Simulation summary

With DFT-PBE, we obtain for ordered In0.875Al0.125P0.25As0.75 (space group #6) a lattice parameter along the a axis of 8.603 angstrom, a lattice parameter b of 4.290 angstrom, a cell length c of 12.13 angstrom and a lattice parameter β (conventional cell) of 90.00 °. With DFT-PBEsol, we obtain for cubic SrZrO3 (space group #221) a lattice parameter along the a axis of 4.127 angstrom, a ρ of 5.357 g/cm³, an average nearest-neighbour interatomic distance of 2.235 angstrom and a mean bond length at the Zr site for 6-fold coordination of 2.064 angstrom. As measured, it has a = 4.154 Å (cubic perovskite, high-temperature phase, stable above 1360 K) and a density of 5.48 g/cm³ (cubic perovskite, pycnometry). Calculations on a Ti-for-Nb substitution (Ti_Nb) (site 1 of 2) in ordered NbAs0.5P0.5 (space group #7) (1 out of 16) with DFT-PBEsol yield a lattice parameter along the a axis of 4.772 angstrom, a lattice parameter b of 4.779 angstrom, a cell length c of 6.205 angstrom, a mean distance between the dopant and its 6 nearest neighbours of 2.540 angstrom and a ΔV_atom/V_atom of -0.135 %. Calculations on a Nb-for-Mo substitution (Nb_Mo) in ordered W0.5Mo0.5 (space group #65) (25% Nb doping) with DFT-PBEsol yield a lattice parameter along the a axis of 3.154 angstrom, a lattice parameter b of 4.459 angstrom, a cell length c of 4.468 angstrom, a mean distance between the dopant and its 8 nearest neighbours of 2.733 angstrom and a ΔV_atom/V_atom of 1.397 %. With DFT-PBE, we obtain for ordered Zr0.2Ti0.8N (space group #87) a lattice parameter along the a axis of 6.841 angstrom, a cell length c of 4.347 angstrom, a ρ of 5.759 g/cm³, an average nearest-neighbour interatomic distance of 2.104 angstrom and a closest atom–atom distance of 2.086 angstrom. Calculations on a K-for-Sr substitution (K_Sr) in Hf1 O6 Ru1 Sr2 (space group #87) (1 out of 6) with DFT-PBEsol yield a lattice parameter along the a axis of 5.626 angstrom, a cell length c of 8.022 angstrom, a mean distance between the dopant and its 12 nearest neighbours of 2.865 angstrom and a ΔV_atom/V_atom of 0.055 %. With DFT-PBEsol, we obtain for an In-for-Al substitution (In_Al) (site 1 of 4) in Al4 Na1 Zr1 (space group #6) (1 out of 16) a lattice parameter along the a axis of 5.127 angstrom, a lattice parameter b of 2.990 angstrom, a cell length c of 7.756 angstrom, a mean distance between the dopant and its 12 nearest neighbours of 3.078 angstrom and a ΔV_atom/V_atom of 1.782 %. With DFT-PBEsol, we obtain for N substituting for O (next to 1 Ti) in Ba2SnTiO6 (space group Amm2) (1 in 18) a lattice parameter along the a axis of 8.030 angstrom, a lattice parameter b of 5.787 angstrom, a cell length c of 5.801 angstrom, a mean dopant–nearest-neighbour distance of 1.970 angstrom and a ΔV_atom/V_atom of 0.405 %. Calculations on ordered Zr0.25Ti0.75O2 (space group #6) with DFT (LDA) yield a lattice parameter along the a axis of 5.987 angstrom, a lattice parameter b of 3.752 angstrom, a cell length c of 9.121 angstrom and a lattice parameter β (conventional cell) of 90.85 °. With DFT-PBE, we obtain for MgHgSeTe (space group Cm) a lattice parameter along the a axis of 7.779 angstrom, a lattice parameter b of 4.495 angstrom, a cell length c of 7.737 angstrom, a ρ of 5.620 g/cm³, an average nearest-neighbour interatomic distance of 2.719 angstrom and a mean bond length at the Te site for 4-fold coordination of 2.824 angstrom. With r2SCAN+D3(BJ), we obtain for a P-for-Se substitution (P_Se) (site 3 of 3) in ordered Sn0.5Ge0.5S0.5Se1.5 (space group #156) (1 out of 12) a lattice parameter along the a axis of 3.683 angstrom, a cell length c of 12.01 angstrom, a mean distance between the dopant and its 3 nearest neighbours of 2.432 angstrom and a ΔV_atom/V_atom of -0.973 %. With DFT-PBEsol, we obtain for a P-for-S substitution (P_S) (site 1 of 5) in S5 Se1 Zn6 (space group #156) (20% P doping) a lattice parameter along the a axis of 3.783 angstrom, a cell length c of 19.08 angstrom, a mean distance between the dopant and its 4 nearest neighbours of 2.359 angstrom and a ΔV_atom/V_atom of 0.072 %. Calculations on an In-for-Pb substitution (In_Pb) in O3 Pb1 Ti1 (space group #35) (16.7% In doping, +1% biaxial strain in the (110) plane) with DFT-PBE yield a lattice parameter along the a axis of 5.405 angstrom, a lattice parameter b of 5.481 angstrom, a cell length c of 4.802 angstrom, a mean distance between the dopant and its 4 nearest neighbours of 2.302 angstrom and a ΔV_atom/V_atom of -0.185 %. With DFT-PBEsol, we obtain for an Al-for-Co substitution (Al_Co) in Co3 Ni1 Si8 (space group #221) (1 out of 6) a lattice parameter along the a axis of 5.394 angstrom, a mean distance between the dopant and its 8 nearest neighbours of 2.487 angstrom and a ΔV_atom/V_atom of 4.289 %. Calculations on a Nb-for-Hf substitution (Nb_Hf) in ordered Hf0.5Ti0.5SSe (space group #164) (1 out of 4) with PBE+D3(BJ) yield a lattice parameter along the a axis of 3.496 angstrom, a cell length c of 11.57 angstrom, a mean distance between the dopant and its 6 nearest neighbours of 2.599 angstrom and a ΔV_atom/V_atom of -2.335 %. Calculations on a Sc-for-W substitution (Sc_W) in Hf1 O4 W1 (space group #65) (1 out of 4) with DFT-PBE yield a lattice parameter along the a axis of 6.819 angstrom, a lattice parameter b of 6.949 angstrom, a cell length c of 3.105 angstrom, a mean distance between the dopant and its 6 nearest neighbours of 2.145 angstrom and a ΔV_atom/V_atom of 0.697 %. With DFT-PBEsol, we obtain for BaZrP2O8 (space group P-3m1) a lattice parameter along the a axis of 5.281 angstrom and a cell length c of 7.475 angstrom. With PBE+D3(BJ), we obtain for ordered In0.25Ga0.75Se0.25S0.75 (space group #156) a lattice parameter along the a axis of 3.702 angstrom, a cell length c of 15.87 angstrom, a ρ of 4.400 g/cm³, an average nearest-neighbour interatomic distance of 2.425 angstrom and a mean bond length at the Se site for 3-fold coordination of 2.456 angstrom. Calculations on a Sb-for-Sn substitution (Sb_Sn) in Ca1 La2 O6 Sn1 (space group #148) (1 out of 4) with DFT-PBE yield a lattice parameter along the a axis of 6.027 angstrom, a cell length c of 14.46 angstrom, a mean distance between the dopant and its 6 nearest neighbours of 2.147 angstrom and a ΔV_atom/V_atom of 1.095 %. With DFT-PBEsol, we obtain for Al4 Cu1 Ru1 (space group #97) a lattice parameter along the a axis of 5.951 angstrom and a cell length c of 5.101 angstrom. With DFT-PBEsol, we obtain for S2 Se1 Zn3 (space group #44) a lattice parameter along the a axis of 3.851 angstrom, a lattice parameter b of 11.55 angstrom, a cell length c of 5.442 angstrom, a ρ of 4.652 g/cm³, an average nearest-neighbour interatomic distance of 2.336 angstrom and a closest atom–atom distance of 2.320 angstrom. With DFT-PBEsol, we obtain for Co2 S4 Zn1 (space group #141) a lattice parameter along the a axis of 6.709 angstrom and a cell length c of 9.483 angstrom. Calculations on S1 Se1 Te1 Zn3 (space group #156) with DFT-PBE yield a lattice parameter along the a axis of 4.094 angstrom and a cell length c of 20.13 angstrom. With DFT-PBE, we obtain for an In-for-Mg substitution (In_Mg) in Mg1 O1 (space group #216) (1 out of 16) a lattice parameter along the a axis of 4.651 angstrom, a mean distance between the dopant and its 4 nearest neighbours of 2.169 angstrom and a ΔV_atom/V_atom of 2.872 %. With DFT-PBE, we obtain for Ba substituting for La in LaYO3 (space group P-3m1) (1 in 6) a lattice parameter along the a axis of 3.860 angstrom, a cell length c of 12.13 angstrom, a mean distance between the dopant and its 7 nearest neighbours of 2.780 angstrom and a ΔV_atom/V_atom of 3.231 %. With DFT-PBE, we obtain for Li2 Mo1 O6 Zr1 (space group #146) a lattice parameter along the a axis of 5.222 angstrom, a cell length c of 14.03 angstrom, a ρ of 4.466 g/cm³, an average nearest-neighbour interatomic distance of 1.948 angstrom and a mean bond length at the Li site for 3-fold coordination of 2.084 angstrom. Calculations on Se substituting for P (site 2 of 2) in Na3BP2 (space group P21/c) (1 in 8) with DFT-PBE yield a lattice parameter along the a axis of 6.814 angstrom, a lattice parameter b of 9.725 angstrom, a cell length c of 9.224 angstrom, a mean dopant–nearest-neighbour distance of 1.950 angstrom and a ΔV_atom/V_atom of 1.832 %. Calculations on a Cl-for-Se substitution (Cl_Se) (7-fold site) in Na6 Se4 Zn1 (space group #186) (1 out of 16) with DFT-PBEsol yield a lattice parameter along the a axis of 9.332 angstrom, a cell length c of 7.103 angstrom, a mean dopant–nearest-neighbour distance of 2.884 angstrom and a ΔV_atom/V_atom of 1.322 %. Calculations on P substituting for N in wurtzite GaN (space group P63mc) (1 in 18) with DFT-PBE yield a lattice parameter along the a axis of 3.255 angstrom, a cell length c of 5.312 angstrom, a mean distance between the dopant and its 4 nearest neighbours of 2.228 angstrom and a ΔV_atom/V_atom of 3.489 %. With DFT-r2SCAN, we obtain for a Sb-for-P substitution (Sb_P) in Al4 As2 N1 P1 (space group #8) (1 out of 4) a lattice parameter along the a axis of 13.90 angstrom, a lattice parameter b of 3.795 angstrom, a cell length c of 6.504 angstrom, a mean distance between the dopant and its 4 nearest neighbours of 2.564 angstrom and a ΔV_atom/V_atom of 2.478 %. With DFT-r2SCAN, we obtain for Se substituting for B in hexagonal ReB2 (space group P63/mmc) (1 in 16) a lattice parameter along the a axis of 2.959 angstrom, a cell length c of 7.543 angstrom, a mean distance between the dopant and its 3 nearest neighbours of 2.094 angstrom and a ΔV_atom/V_atom of 5.042 %. Calculations on Bi1 Sb3 Se3 Te3 (space group #8) with PBE+D3(BJ) yield a lattice parameter along the a axis of 7.237 angstrom, a lattice parameter b of 4.177 angstrom and a cell length c of 19.48 angstrom.